Calculated properties

Task: estimate the HSE06@PBE result for ordered InCl$_{0.5}$I$_{0.5}$ (space group Amm2) (under uniaxial strain of +1.5% in the [010] direction).
Answer: calculated smallest direct gap 1.661 eV